DFT-PBEsol run on ZnIr2Sn2 (space group P-3m1), (0001) surface, 11.0 Å film finished: surface formation energy = 0.79 J/m2
HISS run on (001) CdGe2O6Sn surface (space group C2/c), d_slab = 10.5 Å (remark: doubtful: it includes the strain energy of another functional's geometry) finished: surface formation energy = 0.52 J/m2